DFT results

TaRuCoZn in F-43m, Fe substituting for Ru, 1 in 8 by r2SCAN meta-GGA -> cell length a 5.991 angstrom, average bond length at the dopant site (8 nearest neighbors) 2.548 angstrom, atomic volume change ΔΩ/Ω_0 -0.953 %
Ti2In2O7 in C2/m, S-for-O substitution (S_{O}) (2-fold site), substitution level 1/21 by r2SCAN meta-GGA -> cell length a 6.760 angstrom, unit-cell parameter b 9.050 angstrom, lattice parameter c 5.217 angstrom, average bond length at the dopant site (2 nearest neighbors) 2.389 angstrom, atomic volume change ΔΩ/Ω_0 2.675 %